Simulation summary

Compound	System	Theory	Remark	Result
a bilayer of GaSe-type GaInSe2 (Se-Ga-In-Se from the bottom) on SnSe2 in AbC BccB stacking	sites lettered from the bottom, anions in capitals, strained to a common lattice	optB86b-vdW	not checked against measurements	calculated Eg 0.48 eV
CH3C overlayer on Ir(100)	1.19 nm² cell	rev-vdW-DF2	the surface itself rearranges; a forced packing, past saturation	WF at 13.4 per nm² 2.89 eV; average net Bader charge on each adsorbate at 13.4 nm^-2 -0.30 e